{"compound": "La2Ag2SiAl", "space_group": "P3m1", "method": "HSE06", "calculated band gap [eV]": 0.00}
{"compound": "BiCuHfS4", "space_group": "Imma", "method": "PBE0+SOC", "calculated band gap [eV]": 1.75}
{"compound": "RuAsTe", "space_group": "P21/c", "method": "HSE06", "calculated band gap [eV]": 1.70}
{"compound": "S1 Sn1", "space_group": "Pnma", "system": "ε_[001] = -1.2%, uniaxial", "method": "RS-DDH", "calculated band gap [eV]": 0.79, "measured": "unstrained S1 Sn1 (Pnma): band gap = 1.1 eV"}
{"compound": "Ba2 Cd1 In2 O6", "space_group": "C2/m", "method": "r2SCAN+D3(BJ)-ATM", "calculated band gap [eV]": 1.60}
{"compound": "Al1 Si1 Te3", "space_group": "C2/m", "system": "+1.5% biaxial strain in (001), no Poisson relaxation", "method": "TASK", "calculated band gap [eV]": 2.13}
{"compound": "MgIr2Al3", "space_group": "P4/mmm", "method": "LDA", "calculated band gap [eV]": 0.00}
{"compound": "Ba1 In3 Mg1", "space_group": "I-4m2", "system": "(001) in-plane biaxial strain of +1%", "method": "HSE06", "calculated band gap [eV]": 0.00}
{"compound": "CaLaPtCu", "space_group": "P3m1", "method": "HSE06", "calculated band gap [eV]": 0.00}
{"compound": "Ga4 La2 Mg1 Ni4 Sc1", "space_group": "C2/m", "method": "N12", "calculated band gap [eV]": 0.00}
{"compound": "Au3 Hf2 Pd1", "space_group": "P4mm", "method": "PBEsol", "calculated band gap [eV]": 0.00}
{"compound": "Ga3AlP4", "space_group": "P-43m", "method": "WC", "calculated band gap [eV]": 1.48}